## Li3Al3Se4S2 in Pna21
r2SCANh results
calculated minimum direct band gap: 4.66 eV
density: 3.03 g/cm^3
energy relative to competing phases: 5 meV per atom

## PH2Cl in P212121
r2SCAN+D4 results
calculated minimum direct band gap: 4.14 eV

## trigonal calcium chloride iodide in P-3m1, trigonal
HSE06 results
calculated minimum direct band gap: 5.16 eV

## Li4NbSe2Cl3 in R3m
HSE06+D3 results
calculated minimum direct band gap: 1.83 eV
density: 4.02 g/cm^3
energy relative to competing phases: 20 meV per atom